Computed values

When the (11-20) surface of Sc3AlN4 (R-3m, #166) (7.8 Å thin film) is calculated with DFT-PBE, the surface energy σ is 2.63 J/m².
We ran DFT-PBE on the (010) surface of Ru2PSb (Pmn21) (6.5 Å film) and found that its surface energy σ is 1.35 J/m².
When the (001) surface of YInN2 (I4_1/amd, #141) (7.0 Å thin film) is calculated with DFT-PBE, the surface energy σ is 0.95 J/m².
We ran r2SCAN+rVV10 on the (110) surface of ZrTiGe2Si2 (F222) (6.5 Å film) (remark: doubtful: it includes the strain energy of another functional's geometry) and found that its surface energy σ is 1.93 J/m².
When the (110) surface of ZrSi2 (Fddd) (6.6 Å film) is calculated with DFT-PBE, the surface energy σ is 1.96 J/m².
We ran DFT-PBEsol on the (11-20) surface of In3AlN4 (P3m1, #156) (5.1 Å thin film) and found that its surface energy σ is 1.52 J/m².
We ran DFT (LDA) on the (110) surface of Fe2CoNi (P4/mmm, #123) (5.1 Å thin film) and found that its surface energy σ is 3.16 J/m².
We ran DFT-PBEsol on the (10-10) surface of NiPt (R-3m, #166) (3.8 Å thin film) (remark: doubtful: it includes the strain energy of another functional's geometry) and found that its surface energy σ is 2.54 J/m².
Experiment gives CaO (Fm-3m) a mean surface energy of 1.37 J/m² (powder, 296 K, surface enthalpy from heat of solution, heat of dissolution). We ran DFT-PBE on the (110) surface of rock-salt CaO (Fm-3m, #225) (6.8 Å thin film) and found that its surface energy σ is 1.40 J/m².
We ran DFT (LDA) on the (100) surface of Cd4ZnTe5 (Imm2, #44) (9.2 Å thin film) (remark: doubtful: it includes the strain energy of another functional's geometry) and found that its surface energy σ is 0.39 J/m².
We ran DFT (r2SCAN) on the (0001) surface of hcp Ru (P6_3/mmc, #194) (10.6 Å thin film) (remark: doubtful: it includes the strain energy of another functional's geometry) and found that its surface energy σ is 2.80 J/m².
When the (100) surface of Ca2MgPtPd (Imm2) (4.3 Å film) is calculated with DFT-PBE, the surface energy σ is 0.83 J/m².